Simulation summary

TaNb2Si3Ge3 (C2) | r2SCAN meta-GGA | mean bond length between the Ta site and its 10 nearest neighbours 2.751 Å